First-principles data

PbTiO3, 2D sheet by PBEsol+U (remark: doubtful) => ionisation energy 4.84 eV
PdNi (#221) by LDA (remark: doubtful: it includes the strain energy of another functional's geometry) => energy relative to the R-3m phase 22.29 meV atom⁻¹
GaAlBP3 (#156) by LDA => direction-averaged hole mass mh (harmonic mean) 0.321 m_e
Na4AlVO6 (#22) by LDA => electron band mass 3.18 m_e